Simulation summary

formula & space group & functional & remark & top optical phonon [cm-1] \\
\hline
Au2CuSc3Zn3 & P-62m & GGA-PBEsol & without LO-TO splitting & 237 \\
AsBaCaCdP & Cmc21 & PET-OMAD-S (machine-learned potential) & without LO-TO splitting & 259 \\
Y3AsS2 & P-3m1 & GGA-PBEsol & without LO-TO splitting & 284 \\
Ag2S3Si & Cmc21 & GGA-PBEsol & without LO-TO splitting & 557 \\
AgGaZn & P3m1 & GGA-PBEsol & without LO-TO splitting & 194 \\
NiSiSe & Pca21 & PET-OMat-S (machine-learned potential) & without LO-TO splitting & 366 \\
ordered MgSe0.5Te0.5 & R-3m & MACE-MPA-0 (machine-learned potential) & without LO-TO splitting & 278 \\
ordered Mg0.2Cd0.8S & R3m & MACE-MPA-0 (machine-learned potential) & without LO-TO splitting & 342 \\
La5RuSn2 & Pbam & GGA-PBEsol & without LO-TO splitting & 137 \\
Ag3Au4 & Immm & GGA-PBEsol & without LO-TO splitting & 160 \\
Zr2Ta3Ge4 & P21/c & PET-OMAD-S (machine-learned potential) & without LO-TO splitting & 278 \\
Ca2Pd6Si & R-3m & r²SCAN & without LO-TO splitting & 431 \\
Ta3MoN4 & P2/m & MACE-MPA-0 (machine-learned potential) & without LO-TO splitting & 533 \\
F6PdSb & Fm-3m & GGA-PBEsol & without LO-TO splitting & 424 \\
Ag2Ga2MgSr & P-3m1 & GGA-PBEsol & without LO-TO splitting & 225 \\
Al2C4TaTi & C2/m & PET-OMat-S (machine-learned potential) & without LO-TO splitting & 728 \\